Computed values

crystal	symmetry	case	method	result
Ni2BaP8(110)	I4/mmm, no. 139	without spin polarization	DFT (r2SCAN)	surface energy γ 0.29 J/m^2
Sn4RuK4	P4/mcc, no. 124	-	DFT (r2SCAN)	cell volume per atom 36.0 A^3/atom
CoFe3Pa2	Cmcm, no. 63	-	DFT (r2SCAN)	crystallographic density Dx 12.35 g/cm^3; formation energy with respect to competing phases 22 meV/atom; atomization energy per atom 5.32 eV atom⁻¹; N(EF) 0.95 per eV per atom
Y3CNS(11-20)	P3m1, no. 156	-	DFT (r2SCAN)	surface energy γ 1.73 J/m^2
Al2Si2O7	P-1	-	Slack's formula on r²SCAN's elastic constants	lattice thermal conductivity at room temperature from the Slack model 19.7 W m⁻¹ K⁻¹
BeAs2	C2/c	temperature: 300, mass of: Be, mass: 35.0	Boltzmann equation in r²SCAN, with Be's mass set to 35	off-diagonal share of the phonon thermal conductivity at room temperature from r2SCAN Boltzmann transport with one atomic species assigned a different mass 0.85 %; four-phonon contribution to the total scattering rate of heat-carrying phonons at room temperature with one element's mass modified (BTE, r2SCAN) 6.4 %; phonon MFP at 50% κL accumulation at room temperature from the r2SCAN BTE with the atomic mass of one element modified 170.1 nm; a-axis lattice thermal conductivity κ_lat at room temperature with mass substitution on one element (r2SCAN, phonon BTE) 32.85 W m⁻¹ K⁻¹; b-direction κph at room temperature from the Peierls–Boltzmann equation at the r²SCAN level, with one element assigned a different atomic mass 30.63 W m⁻¹ K⁻¹; phonon thermal conductivity in the c direction at room temperature from the BTE with r2SCAN force constants and one element assigned a different mass 28.29 W m⁻¹ K⁻¹
Cu2RbPSe4	P3121, no. 152	-	hybrid DFT (HSE06)	calculated electronic band gap 1.98 eV
KBa2SnBiH2(CN2)	P3m1, no. 156	-	HSE06 with spin-orbit coupling	overall uniaxial spin fraction at the conduction band minimum in HSE06 50 %; HSE06+SOC band gap indirectness (E_dir − Eg) 0.01 eV; HSE06 VBM valley splitting 0.000 meV; HSE06 Rashba fraction of the CBM spin texture 100 %; HSE06 Rashba fraction of the VBM spin texture 0.00 %